DFT results

[HSE06 on r2SCAN geometries] amorphous In-Ga-Zn oxide (In:Ga:Zn = 1:1:2), O atom (bonded to 2 In, 1 Ga and 1 Zn; 3.71 Å from the defect) at interstitial H (charge -1; as a hydroxyl; nearest metals Ga at 2.4 Å, In at 2.6 Å, Zn at 2.9 Å, Ga at 3.1 Å and Ga at 3.3 Å) (remark: such values missed their lab check; a learned potential made the glass; metals trap two of the electrons, and in HSE06 such forms are almost never as stable as charge +1; includes a lasting rearrangement of the glass; the sign means little, as η is near 1): ¹⁷O quadrupolar coupling constant C_Q = -3.45 MHz
[r2SCAN+rVV10] bare ruthenium(0001), reaction [C4H9S]* + Hf(MeCp)2Me(OMe) → Me* + [C4H9S]Hf(MeCp)2(OMe) (Hf(MeCp)2Me(OMe) = methoxo(methyl)bis(methylcyclopentadienyl)hafnium) at a full inhibitor layer of butanethiol (bound by BuSH → C4H9S* + ½ H2; 5.7 per nm²), less one molecule per cell,, 1.57 nm² cell (remark: not checked against measurements; from a constrained structure, not a true saddle): transition-state level, with the zero of energy at the separated reactants = 3.12 eV, activation barrier relative to the adsorbed state = 3.89 eV